| crystal | space group | system | theory | remark | result |
|---|---|---|---|---|---|
| WV2S2Se4 | Cm | on the lattice of WMo2S2Se4 | rVV10 | - | D(E) averaged from about 0.2 eV below to about 0.2 eV above EF 0.419 states/eV per atom; spin polarisation of the electronic states near the Fermi level 10.53 %; maximum atom-resolved spin moment 0.808 μB |
| IF | #14 | - | rVV10 | without LO-TO splitting | highest optical phonon frequency at Γ 434 1/cm |
| NiO2 | #186 | -0.75% biaxial strain in the (0001) plane | r2SCAN+D3(BJ) | - | atomic volume 9.7 Å^3/atom |
| Zr3In | #194 | on the lattice of Ti3In | HSE03 | - | D(E) averaged from about 0.2 eV below to about 0.2 eV above EF 0.597 states/eV per atom |